Calculated properties

With r²SCAN+rVV10, we obtain for C₁₈H₂₄N₂O₁₀S₂ (P-1) a quadrupole coupling size (S) of 1.13 MHz and a highest NQR line (S) of 0.600 MHz.

Calculations on Ce₈TaS₁₇ (C2/m) with r2SCAN yield a plasma frequency of 0.25 eV, a rms Fermi velocity of 0.24 ×10⁵ m/s, a resistivity times mean free path of 216 ×10⁻¹⁶ Ω m², a lowest plasma frequency of 0.15 eV, a highest plasma frequency of 0.36 eV and a resistivity times mean free path along best axis of 121 ×10⁻¹⁶ Ω m².

With r2SCAN, we obtain for Zr₄IrZn₃ (Pmmm) a mean Bader basin volume (Zr) of 15.5 Å³, a mean Bader basin volume (Ir) of 26.0 Å³ and a mean Bader basin volume (Zn) of 19.2 Å³.

With r2SCAN, we obtain for Rb2BaZn2O4 (C2/m) an energy above hull of 41 meV/atom, a cohesive energy of 3.74 eV/atom and a density of 4.86 g/cm³.